Relaxed structures from a DFT study of an O vacancy near the interface of SiO2 on Si0.75Ge0.25(110) strained to Si

They can include metastable forms and reference structures, such as a clean host or a free molecule. Learned potentials proposed many of the starting structures, and made any amorphous part.

A periodic cell (Ge24H6O72Si128, charge +1, net moment 1 μB), relaxed in r2SCAN:
230
Lattice="10.8886 0 0 0 11.5491 0 -0.1192 0.8476 31.2664" pbc="T T T"
Si 1.468 4.048 0.48
Si 1.492 0.296 0.586
Si 7.936 2.142 0.614
Si 2.843 5.991 0.635
Si 7.966 6.065 0.614
Si 1.458 7.871 0.617
Si 2.724 9.853 0.682
Si 6.627 0.202 0.84
Si 2.888 2.18 0.752
Si 6.684 4.119 0.817
Si 6.706 8.024 0.818
Si 8.076 9.924 0.781
Si 9.488 2.189 2.443
Si 0.013 4.104 2.426
Si 0.002 0.286 2.483
Si 9.489 6.015 2.453
Ge 0.017 7.936 2.55
Si 9.533 9.912 2.607
Si 4.008 6.03 2.684
Si 3.979 9.894 2.678
Si 5.342 0.234 2.773
Si 4.035 2.174 2.771
Ge 5.401 4.109 2.791
Ge 5.386 7.975 2.772
Si 1.23 0.268 4.526
Si 8.155 2.185 4.453
Si 1.276 4.158 4.467
Si 8.197 6.036 4.483
Si 6.774 0.286 4.613
Ge 2.611 2.191 4.636
Si 2.665 6.039 4.589
Si 1.29 7.942 4.598
Ge 2.643 9.893 4.628
Ge 8.179 9.893 4.593
Si 6.845 4.128 4.651
Si 6.809 7.942 4.66
Si 10.847 0.242 6.501
Ge 9.456 2.177 6.474
Ge -0.022 4.148 6.482
Si 4.068 6.05 6.502
Si 9.488 6.095 6.46
Si 10.86 7.979 6.548
Si 5.454 0.258 6.564
Ge 4.065 2.214 6.589
Si 5.464 4.146 6.552
Si 5.43 7.971 6.569
Si 4.071 9.906 6.564
Si 9.499 9.895 6.582
Ge 8.124 6.07 8.424
Ge 1.329 0.285 8.474
Si 6.781 0.282 8.502
Si 2.698 2.228 8.536
Si 8.124 2.198 8.472
Si 1.324 4.124 8.48
Si 6.765 4.119 8.495
Ge 2.712 6.061 8.478
Si 1.324 8.015 8.488
Si 6.74 8.023 8.529
Si 2.732 9.885 8.507
Si 8.144 9.907 8.513
Si 9.478 2.213 10.405
Si -0.014 4.104 10.417
Si 4.065 6.113 10.444
Ge 9.535 6.089 10.409
Si 9.5 9.927 10.447
Si -0.039 0.289 10.452
Ge 5.406 0.283 10.47
Si 4.003 2.227 10.479
Ge 5.414 4.144 10.468
Si 0.013 8.04 10.453
Si 5.428 8.007 10.489
Si 4.024 9.891 10.483
Si 8.129 2.222 12.342
Si 2.677 2.214 12.415
Si 1.314 4.137 12.365
Si 6.773 4.134 12.43
Ge 2.675 6.097 12.376
Ge 8.135 6.085 12.398
Si 1.297 8.059 12.439
Si 2.706 9.93 12.441
Ge 8.16 9.931 12.438
Si 1.334 11.839 12.379
Si 6.765 11.871 12.441
Si 6.738 8.029 12.453
Si 4.052 2.216 14.329
Ge 9.515 2.26 14.275
Si 0.007 4.192 14.314
Si 9.526 6.111 14.328
Si 5.418 4.116 14.352
Ge 4.088 6.118 14.367
Si -0.032 8.029 14.398
Si 5.429 8.075 14.418
Si 4.027 9.961 14.418
Ge 0.014 11.818 14.377
Si 5.418 11.865 14.378
Si 9.47 9.915 14.452
Si 1.451 4.152 16.175
Ge 8.072 6.102 16.211
Si 2.776 2.219 16.287
Ge 8.203 2.241 16.298
Si 6.734 4.14 16.287
Si 2.711 6.095 16.303
Si 6.745 11.886 16.33
Ge 1.28 8.042 16.431
Si 6.694 8.072 16.416
Si 2.727 9.972 16.418
Si 8.075 9.971 16.371
Si 1.365 11.896 16.355
Si 0.183 4.262 18.093
Si 9.504 6.003 18.073
Si 9.678 2.38 18.203
Si 4.028 6.046 18.237
Si 4.092 2.234 18.25
Si 5.426 4.154 18.253
Si 10.61 8.053 18.323
Si 9.384 10.096 18.322
Si 0.002 11.877 18.291
Si 5.472 11.878 18.322
Si 5.301 7.99 18.393
Si 4.037 10.027 18.426
H 3.154 2.247 19.412
O 8.622 2.77 19.413
O 8.572 5.534 19.352
O 1.041 4.402 19.505
O 6.373 4.128 19.607
O 3.098 6.049 19.591
O 0.903 11.648 19.65
O 6.431 11.881 19.67
O 6.136 7.726 19.806
O 3.139 10.283 19.791
O 8.613 10.418 19.759
Si 7.951 4.158 19.944
Si 1.913 5.387 20.462
Si 0.267 7.962 20.59
Si 1.791 10.682 20.611
Si 7.417 11.059 20.681
O 1.064 9.303 21.026
O 1.013 6.59 21.056
H 9.841 7.997 21.257
Si 6.127 8.24 21.34
O 6.664 9.766 21.329
O 8.267 4.17 21.495
O 2.516 4.534 21.677
O 4.638 8.256 21.994
O 2.005 11.479 21.983
O 6.997 7.249 22.302
O 4.983 4.002 22.549
O 3.132 2.121 22.597
Si 7.678 0.77 22.734
Si 3.389 3.712 22.734
O 6.61 1.989 22.853
Si 8.748 4.607 22.952
O 9.187 6.171 23.033
Si 2.129 0.999 23.185
O 9.123 1.278 23.269
O 10.021 3.742 23.409
Si 6.114 3.366 23.54
Si 8.103 7.287 23.502
Si 4.458 8.369 23.604
O 0.75 1.698 23.658
O 8.438 8.873 23.692
O 7.407 4.304 23.831
O 7.148 11.214 23.783
Si 10.178 2.248 24.024
O 3.196 9.284 23.98
O 4.157 6.885 24.204
O 5.825 8.999 24.229
O 2.975 4.08 24.265
Si 7.254 9.752 24.415
O 2.728 11.79 24.491
H 0.36 9.26 24.837
O 0.793 10.116 24.835
O 5.364 3.186 24.98
Si 2.395 10.278 24.98
O 7.807 6.837 25.052
Si 3.954 3.777 25.532
O 9.895 2.394 25.632
Si 3.658 6.674 25.737
O 2.047 6.891 25.863
O 7.578 9.952 25.985
O 10.308 7.098 26.073
O 9.062 4.832 26.276
O 4.107 5.213 26.28
Si 8.822 6.433 26.255
H 6.609 0.719 26.501
O 3.303 2.674 26.501
O 2.868 10.001 26.511
O 4.398 7.833 26.576
Si 9.416 3.359 26.851
Si 0.814 6.987 26.902
Si 6.745 10.907 27.013
O 5.304 10.256 27.247
Si 4.07 9.248 27.288
O 8.103 2.77 27.606
O 8.182 6.998 27.626
O 1.409 1.264 27.747
Si 2.672 2.254 27.912
O 0.842 5.731 27.893
O 0.989 8.275 27.853
O 10.51 3.488 28.052
O 7.479 10.915 28.457
O 9.886 12.021 28.524
O 2.172 3.594 28.682
O 9.671 9.422 28.7
O 3.753 1.466 28.831
Si 0.764 4.388 28.758
O 3.828 8.832 28.842
O 7.404 4.935 28.933
Si 0.564 12.097 28.92
Si 7.462 3.336 28.977
Si 7.449 6.534 28.978
Si 0.348 9.157 29.025
O 5.936 2.837 29.087
O 5.94 7.13 29.067
O 1.119 10.583 29.103
Si 8.942 10.82 29.079
Si 4.767 7.952 29.83
Si 4.802 2.051 29.907
O 8.324 2.888 30.294
O 0.494 4.754 30.323
O 8.329 6.977 30.284
O 0.691 1.311 30.351
O 0.472 8.487 30.495
O 3.799 6.932 30.644
O 8.881 10.914 30.693
O 5.509 0.889 30.784
O 5.501 8.975 30.848
H 3.563 10.729 30.821
O 3.994 3.038 30.907
H 5.583 5.007 30.974

A periodic cell (Ge24H6O72Si128), relaxed in r2SCAN:
230
Lattice="10.8886 0 0 0 11.5491 0 -0.1192 0.8476 31.2664" pbc="T T T"
Si 1.472 4.047 0.49
Si 1.493 0.293 0.595
Si 7.937 2.142 0.622
Si 2.844 5.992 0.641
Si 7.968 6.063 0.619
Si 1.46 7.869 0.624
Si 2.725 9.853 0.69
Si 6.633 0.198 0.844
Si 2.888 2.178 0.759
Si 6.686 4.117 0.823
Si 6.711 8.019 0.823
Si 8.078 9.921 0.788
Si 9.492 2.187 2.449
Si 0.014 4.105 2.432
Si 0.002 0.287 2.488
Si 9.492 6.012 2.456
Ge 0.017 7.936 2.555
Si 9.536 9.909 2.611
Si 4.01 6.026 2.688
Si 3.985 9.89 2.683
Si 5.345 0.235 2.774
Si 4.04 2.17 2.775
Ge 5.4 4.111 2.796
Ge 5.386 7.976 2.773
Si 1.234 0.264 4.531
Si 8.156 2.187 4.461
Si 1.281 4.152 4.474
Si 8.197 6.037 4.488
Si 6.779 0.283 4.614
Ge 2.611 2.193 4.638
Si 2.665 6.04 4.594
Si 1.295 7.937 4.602
Ge 2.642 9.896 4.629
Ge 8.179 9.895 4.597
Si 6.849 4.124 4.651
Si 6.814 7.937 4.659
Si 10.847 0.246 6.504
Ge 9.461 2.172 6.478
Ge -0.022 4.152 6.486
Si 4.074 6.045 6.502
Si 9.493 6.09 6.463
Si 10.86 7.982 6.549
Si 5.455 0.26 6.564
Ge 4.071 2.21 6.59
Si 5.466 4.147 6.554
Si 5.43 7.974 6.567
Si 4.076 9.901 6.562
Si 9.505 9.891 6.582
Ge 8.122 6.073 8.426
Ge 1.338 0.278 8.472
Si 6.787 0.276 8.5
Si 2.699 2.23 8.535
Si 8.123 2.201 8.472
Si 1.331 4.117 8.479
Si 6.77 4.114 8.495
Ge 2.713 6.062 8.478
Si 1.332 8.008 8.483
Si 6.745 8.017 8.525
Si 2.735 9.886 8.505
Si 8.144 9.909 8.511
Si -0.037 0.29 10.446
Si 9.484 2.208 10.402
Si -0.012 4.106 10.415
Si 4.072 6.107 10.44
Ge 9.542 6.082 10.405
Si 0.015 8.041 10.447
Si 9.507 9.92 10.44
Ge 5.407 0.285 10.465
Si 4.009 2.22 10.475
Ge 5.414 4.145 10.466
Si 5.429 8.008 10.485
Si 4.033 9.883 10.478
Si 8.131 2.221 12.338
Si 2.679 2.214 12.409
Si 1.319 4.13 12.361
Si 6.78 4.127 12.424
Ge 2.675 6.097 12.371
Ge 8.138 6.084 12.395
Si 6.744 8.022 12.446
Si 1.303 8.053 12.431
Si 2.709 9.93 12.432
Ge 8.164 9.929 12.43
Si 1.341 11.832 12.371
Si 6.773 11.863 12.434
Si 4.059 2.209 14.321
Ge 9.523 2.253 14.269
Si 5.422 4.114 14.344
Si 0.01 4.19 14.309
Si 9.533 6.104 14.322
Ge 4.094 6.112 14.359
Si -0.029 8.027 14.391
Si 5.432 8.074 14.41
Si 9.476 9.908 14.442
Si 4.034 9.956 14.408
Ge 0.018 11.815 14.368
Si 5.423 11.863 14.369
Si 1.458 4.145 16.17
Ge 8.077 6.099 16.207
Si 2.781 2.214 16.278
Ge 8.207 2.236 16.291
Si 6.741 4.133 16.278
Si 2.717 6.09 16.297
Si 1.371 11.889 16.347
Si 6.75 11.879 16.322
Ge 1.289 8.035 16.419
Si 6.699 8.066 16.408
Si 2.732 9.968 16.41
Si 8.08 9.967 16.363
Si 0.188 4.256 18.084
Si 9.51 5.996 18.067
Si 4.099 2.229 18.241
Si 9.683 2.374 18.193
Si 5.434 4.149 18.242
Si 4.035 6.039 18.228
Si 10.617 8.048 18.312
Si 9.39 10.09 18.311
Si 0.006 11.871 18.282
Si 5.475 11.872 18.313
Si 5.306 7.985 18.383
Si 4.041 10.021 18.417
H 3.166 2.245 19.408
O 8.634 2.763 19.414
O 8.586 5.528 19.357
O 1.044 4.395 19.502
O 6.381 4.122 19.599
O 3.109 6.038 19.59
O 0.904 11.642 19.648
O 6.43 11.872 19.669
O 6.141 7.72 19.802
O 3.144 10.278 19.788
O 8.618 10.412 19.754
Si 7.959 4.151 19.936
Si 1.918 5.38 20.452
Si 0.274 7.956 20.575
Si 1.793 10.675 20.602
Si 7.421 11.051 20.671
O 1.069 9.296 21.024
O 1.022 6.586 21.05
H 9.85 7.987 21.25
Si 6.134 8.233 21.333
O 6.673 9.757 21.33
O 8.262 4.16 21.493
O 2.515 4.529 21.676
O 4.646 8.25 21.993
O 2.005 11.47 21.979
O 6.999 7.241 22.301
O 4.982 3.993 22.547
O 3.13 2.115 22.594
Si 7.679 0.76 22.727
Si 3.387 3.706 22.729
O 6.61 1.978 22.854
Si 8.746 4.597 22.947
O 9.188 6.16 23.031
Si 2.127 0.99 23.179
O 9.12 1.269 23.274
O 10.019 3.732 23.407
Si 6.113 3.357 23.537
Si 8.107 7.278 23.499
Si 4.464 8.361 23.601
O 0.748 1.688 23.658
O 8.444 8.864 23.689
O 7.406 4.296 23.829
O 7.148 11.204 23.777
Si 10.177 2.24 24.025
O 3.205 9.279 23.977
O 4.157 6.878 24.201
O 5.831 8.988 24.231
O 2.975 4.073 24.262
Si 7.26 9.744 24.411
O 2.73 11.784 24.486
H 0.365 9.251 24.847
O 0.799 10.105 24.83
O 5.363 3.179 24.977
O 7.812 6.83 25.049
Si 2.402 10.271 24.977
Si 3.953 3.769 25.529
O 9.897 2.391 25.634
Si 3.658 6.668 25.735
O 2.046 6.886 25.862
O 7.588 9.946 25.98
O 10.309 7.094 26.073
O 9.065 4.827 26.276
O 4.105 5.206 26.276
Si 8.823 6.428 26.257
O 3.302 2.666 26.498
O 2.874 9.995 26.508
H 6.618 12.26 26.494
O 4.399 7.826 26.572
Si 9.418 3.354 26.856
Si 0.815 6.984 26.905
Si 6.754 10.899 27.009
O 5.311 10.247 27.232
Si 4.076 9.242 27.287
O 8.105 2.765 27.607
O 8.182 6.995 27.625
O 1.409 1.262 27.747
Si 2.674 2.249 27.913
O 0.842 5.725 27.891
O 0.992 8.272 27.853
O 10.513 3.486 28.054
O 7.486 10.908 28.452
O 9.889 12.017 28.527
O 2.176 3.594 28.674
O 9.677 9.419 28.694
O 3.757 1.463 28.827
Si 0.767 4.385 28.763
O 3.836 8.83 28.839
O 7.403 4.931 28.919
Si 0.567 12.095 28.925
Si 7.46 3.332 28.981
Si 7.449 6.53 28.981
Si 0.353 9.154 29.029
O 5.934 2.834 29.082
O 5.94 7.127 29.063
O 1.124 10.58 29.095
Si 8.946 10.814 29.084
Si 4.772 7.951 29.836
Si 4.803 2.048 29.911
O 8.323 2.887 30.295
O 0.501 4.752 30.324
O 8.331 6.968 30.283
O 0.696 1.309 30.352
O 0.475 8.488 30.496
O 3.799 6.933 30.643
O 8.883 10.904 30.693
O 5.515 0.889 30.782
O 5.51 8.976 30.844
H 3.557 10.724 30.823
O 3.989 3.034 30.902
H 5.591 5.007 30.974

A periodic cell (Ge24H6O72Si128, charge +2), relaxed in r2SCAN:
230
Lattice="10.8886 0 0 0 11.5491 0 -0.1192 0.8476 31.2664" pbc="T T T"
Si 1.506 0.407 0.644
Si 7.934 2.225 0.629
Si 1.55 4.21 0.554
Si 7.991 6.129 0.616
Si 2.872 6.164 0.662
Si 1.43 7.99 0.695
Si 2.722 9.954 0.716
Si 2.914 2.29 0.759
Si 6.688 4.201 0.828
Si 8.05 10.015 0.817
Si 6.621 0.291 0.878
Si 6.748 8.089 0.864
Si 9.51 2.267 2.443
Si 0.023 0.373 2.519
Si 0.042 4.183 2.452
Si 9.51 6.076 2.459
Ge 0.013 8.008 2.609
Si 9.566 9.993 2.592
Si 4.041 6.119 2.693
Si 3.997 9.959 2.695
Si 5.331 0.317 2.792
Si 4.04 2.253 2.785
Ge 5.406 4.187 2.8
Ge 5.409 8.053 2.796
Si 1.255 0.319 4.55
Si 8.169 2.243 4.452
Si 1.293 4.208 4.491
Si 8.209 6.086 4.486
Si 6.792 0.34 4.609
Ge 2.619 2.251 4.648
Si 6.862 4.176 4.648
Si 2.678 6.093 4.588
Si 1.311 7.988 4.627
Ge 2.654 9.945 4.637
Ge 8.193 9.957 4.572
Si 6.843 7.993 4.665
Si 10.857 0.278 6.506
Ge 9.475 2.203 6.468
Ge -0.015 4.184 6.492
Si 5.479 4.175 6.546
Si 4.094 6.074 6.488
Si 9.504 6.119 6.462
Si 5.467 0.29 6.555
Ge 4.088 2.24 6.586
Si -0.023 8.011 6.554
Si 5.446 8.002 6.561
Si 4.095 9.929 6.558
Si 9.519 9.924 6.557
Ge 8.131 6.078 8.42
Ge 1.356 0.284 8.463
Si 6.801 0.283 8.483
Si 2.709 2.237 8.523
Si 8.134 2.206 8.456
Si 1.343 4.123 8.472
Si 6.786 4.119 8.481
Ge 2.724 6.066 8.454
Si 1.347 8.012 8.473
Si 6.76 8.022 8.514
Si 2.746 9.89 8.493
Si 8.152 9.915 8.475
Si 9.501 2.188 10.38
Si -0.002 4.087 10.403
Ge 5.425 4.126 10.444
Si 4.085 6.085 10.409
Ge 9.554 6.062 10.396
Si 0.025 8.02 10.424
Si 9.525 9.902 10.387
Si -0.024 11.821 10.426
Ge 5.41 11.818 10.436
Si 4.021 2.205 10.456
Si 5.435 7.986 10.464
Si 4.046 9.864 10.461
Si 8.141 2.177 12.306
Si 1.328 4.088 12.347
Ge 2.683 6.051 12.329
Ge 8.164 9.886 12.35
Si 1.357 11.794 12.346
Si 2.69 2.175 12.388
Si 6.792 4.08 12.396
Ge 8.145 6.038 12.386
Si 1.319 8.007 12.398
Si 6.754 7.975 12.417
Si 2.718 9.887 12.41
Si 6.784 11.823 12.391
Ge 9.53 2.19 14.237
Si 4.064 2.143 14.302
Si 5.434 4.043 14.311
Si 0.013 4.123 14.293
Ge 4.107 6.033 14.305
Si 9.537 6.035 14.318
Si -0.024 7.954 14.34
Si 9.497 9.843 14.325
Ge 0.027 11.754 14.332
Si 5.432 11.801 14.322
Si 5.433 7.998 14.374
Si 4.049 9.892 14.382
Si 1.439 4.049 16.165
Si 6.743 4.057 16.249
Si 2.72 5.978 16.225
Ge 8.104 6.003 16.232
Si 8.09 9.867 16.207
Si 2.768 2.123 16.252
Ge 8.224 2.174 16.263
Ge 1.321 7.92 16.342
Si 1.353 11.795 16.334
Si 6.784 11.807 16.259
Si 6.716 7.972 16.362
Si 2.722 9.873 16.367
Si 0.214 4.122 18.117
Si 9.522 5.848 18.112
Si 9.476 9.859 18.059
Si 4.083 2.178 18.216
Si 9.667 2.262 18.189
Si 5.438 4.086 18.204
Si 4.006 5.952 18.159
Si 10.708 7.876 18.248
Si 5.415 11.807 18.17
Si 5.292 7.884 18.304
Si -0.036 11.748 18.261
Si 4.014 9.942 18.383
H 3.19 2.134 19.413
O 8.604 2.645 19.405
O 1.089 4.271 19.533
O 8.64 5.4 19.453
O 3.099 5.989 19.535
O 8.473 9.887 19.462
O 6.369 4.061 19.575
O 0.845 11.513 19.636
O 6.407 11.67 19.606
O 6.097 7.524 19.756
O 3.154 10.235 19.776
Si 7.937 4.022 19.95
Si 7.113 10.345 20.064
Si 1.948 5.313 20.437
Si 0.304 7.875 20.53
Si 1.785 10.598 20.585
O 1.025 6.501 21.03
O 1.104 9.201 21.024
H 9.865 7.915 21.177
Si 6.048 7.919 21.305
O 6.588 9.507 21.289
O 8.128 3.93 21.536
O 2.62 4.557 21.69
O 4.581 8.007 21.979
O 1.976 11.431 21.95
O 6.964 6.984 22.261
O 2.976 2.133 22.622
O 4.978 3.849 22.732
Si 3.348 3.688 22.808
Si 8.704 4.419 22.935
O 9.219 5.964 22.943
Si 2.049 0.937 23.165
O 9.914 3.495 23.428
Si 8.149 7.084 23.391
O 8.483 8.688 23.425
Si 4.432 8.242 23.581
O 7.186 10.994 23.568
O 0.618 1.499 23.701
O 6.41 1.905 23.777
Si 6.024 3.492 23.911
O 7.408 4.304 23.917
O 3.286 9.284 23.969
O 5.875 8.811 24.101
Si 7.317 9.504 24.196
Si 7.443 0.836 24.287
O 8.973 1.193 24.321
O 2.903 4.1 24.319
O 4.076 6.822 24.276
Si 10.249 2.225 24.361
O 2.725 11.766 24.449
H 0.473 9.125 24.727
O 0.826 10.017 24.76
Si 2.413 10.257 24.94
O 7.868 6.822 24.979
O 5.311 3.662 25.339
Si 3.757 3.954 25.696
Si 3.514 6.813 25.806
O 1.948 7.228 25.847
O 7.722 9.745 25.767
O 10.319 2.671 25.908
H 7.002 12.098 25.857
O 10.259 7.264 26.14
Si 8.81 6.524 26.28
O 9.118 4.943 26.353
O 3.7 5.365 26.478
O 2.865 10.083 26.492
O 3.19 2.738 26.56
O 4.398 7.935 26.556
O 5.364 10.388 26.846
Si 6.903 10.685 26.769
Si 9.521 3.532 27.035
Si 0.769 7.142 26.958
Si 4.117 9.383 27.216
O 8.155 2.846 27.597
O 8.074 7.108 27.587
O 1.355 1.37 27.836
O 0.915 5.784 27.789
Si 2.625 2.338 28.011
O 0.96 8.342 28.003
O 7.538 11.049 28.154
O 10.451 3.705 28.337
O 9.858 12.142 28.538
O 9.626 9.528 28.696
O 2.169 3.693 28.774
O 4.036 9.125 28.793
O 3.732 1.53 28.868
Si 0.818 4.579 28.855
O 7.359 5.001 28.858
O 5.926 2.865 29.015
Si 7.443 3.402 28.966
Si 7.404 6.598 28.974
Si 8.907 10.937 29.036
Si 0.521 12.202 29.01
O 5.909 7.221 29.055
Si 0.286 9.261 29.13
O 1.061 10.682 29.162
Si 4.808 8.124 29.836
Si 4.816 2.118 29.921
O 8.286 2.969 30.286
O 8.313 7.022 30.255
O 0.62 1.401 30.434
O 0.597 5.068 30.37
O 3.736 7.178 30.586
O 0.357 8.635 30.608
O 8.649 11.034 30.597
O 5.548 0.963 30.777
O 5.591 9.095 30.848
H 3.54 10.794 30.834
O 4.032 3.123 30.911
H 5.601 5.111 30.967

A periodic cell (Ge24H6O72Si128, charge +2), relaxed in r2SCAN:
230
Lattice="10.8886 0 0 0 11.5491 0 -0.1192 0.8476 31.2664" pbc="T T T"
Si 1.521 4.163 0.54
Si 1.508 0.379 0.644
Si 2.858 6.109 0.649
Si 7.968 6.112 0.646
Si 1.425 7.952 0.645
Si 7.92 2.198 0.678
Si 2.714 9.921 0.705
Si 2.908 2.262 0.766
Si 6.719 8.074 0.846
Si 8.024 10.002 0.778
Si 6.594 0.268 0.907
Si 6.671 4.178 0.851
Si 0.025 4.164 2.449
Si 0.012 0.353 2.51
Si 9.499 2.248 2.469
Si 9.499 6.062 2.467
Si 9.558 9.97 2.549
Ge 0.015 7.987 2.577
Si 4.017 6.106 2.692
Si 3.978 9.944 2.693
Si 5.307 0.304 2.813
Si 4.027 2.244 2.794
Ge 5.388 4.178 2.817
Ge 5.39 8.04 2.785
Si 1.24 0.31 4.544
Si 8.155 2.237 4.467
Si 1.28 4.204 4.488
Si 8.199 6.082 4.49
Ge 8.188 9.946 4.544
Si 6.785 0.33 4.612
Ge 2.601 2.245 4.65
Si 2.663 6.089 4.591
Si 1.295 7.983 4.612
Ge 2.638 9.938 4.634
Si 6.852 4.173 4.656
Si 6.83 7.988 4.652
Si 10.845 0.281 6.5
Ge 9.466 2.208 6.474
Ge -0.025 4.189 6.49
Si 4.084 6.08 6.488
Si 9.494 6.124 6.462
Si 10.855 8.016 6.543
Si 9.507 9.926 6.54
Si 5.46 0.291 6.554
Ge 4.079 2.242 6.582
Si 5.467 4.18 6.55
Si 5.438 8.008 6.553
Si 4.086 9.932 6.55
Ge 8.122 6.091 8.416
Ge 1.347 0.297 8.454
Si 6.795 0.296 8.48
Si 2.703 2.249 8.521
Si 8.126 2.221 8.458
Si 1.34 4.138 8.469
Si 6.776 4.132 8.484
Ge 2.718 6.082 8.455
Si 1.339 8.027 8.462
Si 6.753 8.036 8.506
Si 2.739 9.904 8.483
Si 8.146 9.928 8.466
Si -0.029 0.297 10.419
Ge 5.411 0.293 10.433
Si 9.497 2.214 10.377
Si -0.005 4.111 10.4
Ge 5.414 4.149 10.443
Si 4.081 6.111 10.411
Ge 9.549 6.084 10.386
Si 0.02 8.041 10.415
Si 4.042 9.89 10.447
Si 9.523 9.925 10.379
Si 4.015 2.226 10.454
Si 5.432 8.012 10.457
Si 8.142 2.22 12.303
Si 1.33 4.121 12.344
Ge 2.684 6.083 12.336
Ge 8.17 9.919 12.349
Si 1.351 11.829 12.339
Si 2.688 2.207 12.387
Si 6.782 4.111 12.393
Ge 8.138 6.063 12.371
Si 1.316 8.036 12.387
Si 6.759 8.011 12.405
Si 2.71 9.92 12.389
Si 6.79 11.857 12.384
Ge 9.532 2.255 14.233
Si 4.063 2.181 14.302
Si 5.436 4.079 14.319
Si 0.045 4.178 14.307
Ge 4.12 6.073 14.31
Si 9.531 6.065 14.297
Si -0.03 7.977 14.326
Si 9.506 9.881 14.328
Ge 0.009 11.813 14.317
Si 5.433 11.84 14.305
Si 5.43 8.046 14.355
Si 4.04 9.937 14.352
Si 1.507 4.126 16.182
Ge 8.102 6.044 16.211
Si 8.108 9.923 16.215
Si 6.781 11.845 16.235
Si 2.792 2.164 16.27
Ge 8.223 2.214 16.257
Si 6.742 4.099 16.263
Si 2.811 6.068 16.285
Ge 1.315 7.939 16.321
Si 6.732 8.03 16.332
Si 2.631 9.931 16.274
Si 1.32 11.873 16.316
Si 0.233 4.169 18.098
Si 9.532 5.893 18.078
Si 9.476 9.893 18.093
Si 5.406 11.768 18.134
Si 4.122 2.189 18.239
Si 9.685 2.304 18.169
Si 5.457 4.115 18.243
Si 10.714 7.911 18.229
Si 5.274 8.098 18.239
Si 3.881 10.017 18.242
Si 4.114 6.044 18.272
Si -0.043 11.788 18.261
H 3.216 2.148 19.425
O 8.623 2.703 19.375
O 8.613 5.469 19.402
O 1.121 4.33 19.504
O 8.564 9.895 19.516
O 6.327 11.35 19.502
O 6.387 4.089 19.615
O 3.132 6.073 19.59
O 0.826 11.567 19.649
O 3.095 10.233 19.69
O 6.257 8.473 19.802
Si 7.967 4.074 19.934
Si 7.089 10.071 20.043
Si 1.963 5.353 20.44
Si 0.287 7.887 20.52
Si 1.765 10.609 20.555
O 1.021 6.524 21.04
O 1.075 9.22 21.006
H 9.85 7.911 21.183
O 8.224 4.012 21.504
Si 6.179 8.307 21.518
O 6.891 9.786 21.637
O 2.631 4.563 21.671
O 2.03 11.389 21.938
O 4.647 8.222 21.994
O 7.034 7.161 22.273
O 2.946 2.116 22.586
O 4.985 3.748 22.655
Si 3.352 3.66 22.766
Si 8.723 4.403 22.954
O 9.196 5.974 23.017
Si 2.042 0.912 23.138
O 9.94 3.491 23.448
Si 8.161 7.113 23.479
O 0.596 1.45 23.625
Si 4.382 8.327 23.605
O 6.394 1.71 23.689
Si 6.02 3.311 23.816
O 8.446 8.737 23.762
O 7.399 4.149 23.867
O 8.944 1.073 24.042
O 3.195 9.303 23.991
O 5.816 8.933 24.139
O 4.077 6.867 24.223
Si 10.19 2.118 24.268
O 2.933 4.096 24.278
O 2.687 11.78 24.465
Si 7.479 1.071 24.694
H 0.409 9.16 24.726
Si 7.261 9.298 24.703
O 0.757 10.051 24.807
O 7.794 6.701 25.021
Si 2.346 10.287 24.979
O 7.134 10.997 25.118
O 5.319 3.53 25.253
Si 3.801 3.919 25.643
Si 3.527 6.802 25.766
O 1.949 7.165 25.829
O 10.177 2.46 25.857
H 7.383 1.679 26.013
O 10.248 7.146 26.07
O 9.138 4.807 26.271
Si 8.817 6.383 26.28
O 7.412 9.028 26.299
O 3.802 5.352 26.4
O 3.201 2.744 26.541
O 4.369 7.964 26.51
O 2.803 10.082 26.523
Si 6.827 10.43 26.844
Si 0.749 7.093 26.921
Si 9.526 3.414 27.005
O 5.267 10.421 27.054
Si 4.035 9.36 27.265
O 8.179 2.829 27.687
O 8.196 6.908 27.655
O 1.389 1.354 27.817
O 0.925 5.774 27.803
O 0.875 8.336 27.923
Si 2.655 2.328 27.994
O 7.596 11.168 27.991
O 10.529 3.627 28.244
O 9.886 12.168 28.532
O 9.587 9.558 28.677
O 2.21 3.683 28.765
Si 0.838 4.535 28.831
O 3.915 8.982 28.816
O 3.749 1.507 28.855
Si 7.46 3.357 29.045
O 7.303 4.947 28.981
Si 7.42 6.538 29.019
O 5.94 7.218 29.019
Si 8.889 10.988 28.979
Si 0.551 12.189 28.99
O 5.958 2.788 29.068
Si 0.249 9.251 29.083
O 1.056 10.655 29.119
Si 4.795 8.044 29.833
Si 4.811 2.072 29.941
O 8.312 7.002 30.294
O 0.656 1.377 30.418
O 8.323 2.933 30.353
O 0.574 4.992 30.351
O 8.534 11.07 30.523
O 3.778 7.057 30.608
O 0.35 8.611 30.555
O 5.506 0.914 30.821
O 5.558 9.053 30.826
H 3.532 10.778 30.824
O 4.019 3.091 30.914
H 5.576 5.079 31.001
